Calculated properties

formula  space group  system  method  remark  result  lab value
Ca2ScNbO6  P4/mmm  -  BLYP  -  harmonic mean of the directional hole effective masses 1.504 m₀  -
Sc5Al3N8  P3m1, No. 156  -  r²SCAN  -  harmonic mean of the directional hole effective masses 0.448 m₀; E − E(P-6m2 order, 75% unlike pairs) -31.82 meV atom⁻¹  -
Sc2In2AlN5  Imm2  +4.5% shear strain between [100] and [010]  GGA-PBE  -  harmonic mean of the directional hole effective masses 0.464 m₀; elastic strain energy 10.62 meV atom⁻¹; shear stress component 6.509 GPa  -
Pb2Ti2N3F3  Pmmm, No. 47  -  r²SCAN  doubtful: the gap is so narrow that the bands may be inverted  harmonic mean of the directional hole effective masses 0.318 m₀  -
titanium dioxide  Fm-3m, No. 225  in the unit cell of ZrO2  r²SCAN  -  harmonic mean of the directional hole effective masses 0.567 m₀  unstrained TiO2 (anatase, I41/amd): hole mass 0.8 m_e
WMoS2Se2  -  two-dimensional crystal  PW91  -  harmonic mean of the directional hole effective masses 0.516 m₀  -
Na3AgS2  Ibam  +1% biaxial strain in the (001) plane  r²SCAN  doubtful  harmonic mean of the directional hole effective masses 1.277 m₀  -
hexagonal lanthanum oxysulfide  P-3m1, No. 164  -1.2% equibiaxial strain in (10-10)  rSCAN  -  harmonic mean of the directional hole effective masses 1.436 m₀  -
LiCaP  P-62m, No. 189  -1% equibiaxial strain in (0001)  rSCAN  -  harmonic mean of the directional hole effective masses 0.351 m₀  -
Sn2S3Se  Pm, No. 6  (100) plane strained biaxially by +3%, remaining dimensions unchanged  LDA  -  harmonic mean of the directional hole effective masses 0.547 m₀; elastic strain energy 19.13 meV atom⁻¹; half-trace of the in-plane stress tensor (compression negative) 4.260 GPa  -
W3MoS2Se6  P3m1, No. 156  +0.8% equibiaxial strain in (0001)  LDA  -  harmonic mean of the directional hole effective masses 0.929 m₀  -
La2YAlO6  P3m1, No. 156  -  AM05  -  harmonic mean of the directional hole effective masses 4.018 m₀  -